Calculated properties

- SnMoS4 (space group P2/m): r2SCAN+rVV10 theoretical density 4.548 g/cm^3, average nearest-neighbor distance 2.443 Å, a 5.621 Å, unit-cell edge length b 3.458 Å, lattice parameter c 6.444 Å, conventional unit cell angle β 91.70 degrees
- VSe2 (vanadium(IV) selenide), two-dimensional structure: WC calculated band-gap energy 0.00 eV